First-principles data

| Compound | System | Functional | VBM depth below vacuum [eV] |
|---|---|---|---|
| chalcopyrite GaAlN2(1 1 0) slab | GaAlN2-terminated, with GaAlN2 beneath, from the bulk band edges | r2SCAN | 6.23 |